With harmonic transition-state theory on r2SCAN+rVV10//rev-vdW-DF2, we obtain for MoCl₄* + H* → MoCl₃* + HCl* on Mo(321) predosed to 10.8 H per nm² (lateral cell area: 1.11 nm²) (remark: the same calculation in rev-vdW-DF2 missed its lab check on clean surfaces' barriers; an adsorbed state may be short-lived; it may split as it lands; the layer rearranges into a higher form than its reference, and a lower one may exist; only an estimate, as no saddle converged; may be too fast, as any rise to the separated fragments isn't counted) a common logarithm of the rate constant of the forward reaction in s⁻¹ per site, at 200 °C and unit coverages of -9.4, a common logarithm of the rate constant of the forward reaction in s⁻¹ per site, at 300 °C and unit coverages of -5.2 and a common logarithm of the rate constant of the forward reaction in s⁻¹ per site, at 400 °C and unit coverages of -2.2.

With harmonic transition-state theory on rev-vdW-DF2, we obtain for the reaction Al(Me-amd)Cl* → Al(Me-amd)* + Cl* on Al/Cu-terminated θ-CuAl2(101) (Me-amd: N,N'-dimethylacetamidinate) (remark: this method missed its lab check on barriers) a log10 of the forward rate constant in s⁻¹ at 200 °C of 9.8, a log10 of the forward rate constant in s⁻¹ at 300 °C of 10.5, a log10 of the forward rate constant in s⁻¹ at 400 °C of 11.0 and a log10 of the reverse rate constant in s⁻¹ at 300 °C, per site at unit coverages of 12.3.

With harmonic transition-state theory on r2SCAN+rVV10//rev-vdW-DF2, we obtain for the reaction Ru(EtCp)(dmpd)* + O* → Ru(EtCp)* + CH3C(CH2)CHC(CH3)CH2O* on Ru(0001) precovered with 7.5 O per nm² (1.59 nm² cell, dmpd: 2,4-dimethylpentadienyl) (remark: the same calculation in rev-vdW-DF2 missed its lab check on clean surfaces' barriers; the barrier may be too low, as DFT didn't follow the whole path; the path may rise further; only an estimate, as no saddle converged; may be too fast, as any rise to the separated fragments isn't counted) a common logarithm of the rate constant of the forward reaction in s⁻¹ per site, at 200 °C and unit coverages of -19.1, a common logarithm of the rate constant of the forward reaction in s⁻¹ per site, at 300 °C and unit coverages of -13.2 and a common logarithm of the rate constant of the forward reaction in s⁻¹ per site, at 400 °C and unit coverages of -9.1.

Calculations on the reaction Ir(hfac)(CO)2* → Ir(CF3C(O)CC(CF3)O)(CO)2* + H* on Ir(211) precovered with 5.5 CH3 per nm² (1.82 nm² cell, hfac: hexafluoroacetylacetonate) with harmonic transition-state theory on optB88-vdW//rev-vdW-DF2 (remark: the same calculation in rev-vdW-DF2 missed its lab check on clean surfaces' barriers; may be too fast, as any rise to the separated fragments isn't counted) yield a log10 of the forward rate constant in s⁻¹ at 200 °C of 6.2, a log10 of the forward rate constant in s⁻¹ at 300 °C of 7.5, a log10 of the forward rate constant in s⁻¹ at 400 °C of 8.4 and a common logarithm of the reaction probability per surface collision from the gas phase at 300 °C, layer blocking not included of 0.0.

With harmonic transition-state theory on optB88-vdW//rev-vdW-DF2, we obtain for the reaction Rh(EtCp)(CO)2* → Rh(CO)2* + (EtCp)* on Rh(111) precovered with 10.2 H per nm² (lateral cell area: 1.57 nm²) (remark: the same calculation in rev-vdW-DF2 missed its lab check on clean surfaces' barriers; DFT didn't follow the whole path; may be too fast, as any rise to the separated fragments isn't counted) a log10 of the forward rate constant in s⁻¹ at 200 °C of 6.0, a log10 of the forward rate constant in s⁻¹ at 300 °C of 7.3, a log10 of the forward rate constant in s⁻¹ at 400 °C of 8.2 and a common logarithm of the reaction probability per surface collision from the gas phase at 300 °C, layer blocking not included of 0.0.

Calculations on the reaction CH3CNHCH* → CH3CNCH* + H* on Co/Si-terminated CoSi2(110) with harmonic transition-state theory on RPBE//rev-vdW-DF2 yield a log10 of the forward rate constant in s⁻¹ at 200 °C of 1.6, a log10 of the forward rate constant in s⁻¹ at 300 °C of 3.7, a log10 of the forward rate constant in s⁻¹ at 400 °C of 5.2 and a log10 of the reverse rate constant in s⁻¹ at 300 °C, per site at unit coverages of 2.6.

With harmonic transition-state theory on r2SCAN+rVV10//rev-vdW-DF2, we obtain for the HF* to F* + H* step over Al-terminated D023 ZrAl₃(110) (remark: the same calculation in rev-vdW-DF2 missed its lab check on barriers) a log10 of the forward rate constant in s⁻¹ at 200 °C of 12.4, a log10 of the forward rate constant in s⁻¹ at 300 °C of 12.3, a log10 of the forward rate constant in s⁻¹ at 400 °C of 12.3, a log10 of the reverse rate constant in s⁻¹ at 300 °C, per site at unit coverages of -4.8 and a log10 of the probability of reaction per surface impingement from the gas at 300 °C of -0.1.